Q: What does r²SCAN molecular dynamics give for one impact of a neutral 25 eV Xe atom on F-bearing amorphous SiO2, rearranged (incidence normal to the surface, impact site 0.1 Å from the uppermost Si atom, passing 0.89 Å from F sitting 0.8 Å above the top and 0.10 Å from Si sitting 0.4 Å below the top, target at 0 K, taken at the strongest force on the projectile) (remark: one trajectory, not a mean; a learned potential made the glass)?
A: The force on the projectile is 17.0 eV/Å, the distance from the projectile to the nearest Si atom is 2.03 Å and the depth of the projectile (below the host's highest atom, negative above it) is -1.16 Å.